Calculated properties

[r2SCAN+DMFT at 600 K, paramagnetic] Cu3O4 (space group P-1): largest equal-time local moment along one axis in DMFT = 0.86 Bohr magnetons
[r2SCAN+DMFT at 600 K, paramagnetic] Ni5O6 (space group C2/m): largest equal-time local moment along one axis in DMFT = 1.88 Bohr magnetons, largest dynamically screened local magnetic moment along a single axis in the paramagnetic phase (DMFT) = 1.84 Bohr magnetons